Computed values

We ran r2SCAN on Al4B6O15 in R3 and found that its bulk modulus is 113 GPa.

We ran r2SCAN on intermetallic Mn6RhPt in P4/mmm, #123 and found that its bulk modulus is 123 GPa.

We ran r2SCAN on magnesium zirconium hydride (MgZr2H6) in P-3m1, #164 and found that its bulk modulus is 109 GPa.

When manganese tin germanide (Mn3SnGe2) in P6/mmm, #191 is calculated with r2SCAN, the bulk modulus is 70 GPa.

We ran r2SCAN on ordered CuIn0.5Al0.5S2 in I-4, #82 and found that its bulk modulus is 80 GPa.

When LiSbTeO6 in R3 is calculated with r2SCAN, the bulk modulus is 132 GPa.

When Ni1 O6 Te1 Ti1 in P-31c, #163 is calculated with r2SCAN+U, the bulk modulus is 150 GPa.

When Cu(CO3)(OH) in P63/m is calculated with r2SCAN+rVV10, the bulk modulus is 20 GPa.

We ran r2SCAN on epsilon-Fe2N-type W2C and found that its bulk modulus is 354 GPa.

We ran r2SCAN on VCo in Pm-3m and found that its bulk modulus is 208 GPa.

We ran r2SCAN on cobalt zinc silicide (Co4ZnSi3) in R3, #146 and found that its bulk modulus is 212 GPa.

We ran r2SCAN on lanthanum platinum silicide (La2PtSi3) in P6/mmm, #191 and found that its bulk modulus is 103 GPa.

When scandium rhodium carbide (Sc3RhC4) in C2/m, #12 is calculated with r2SCAN, the bulk modulus is 190 GPa.

When L12 Mn3Ir in Pm-3m, #221 is calculated with r2SCAN, the bulk modulus is 143 GPa.

When Sr(H2PO2)2 in C2/c is calculated with r2SCAN+rVV10, the bulk modulus is 23 GPa.

We ran r2SCAN on intermetallic Nb2Co3Ga in P6_3/mmc, #194 and found that its bulk modulus is 189 GPa.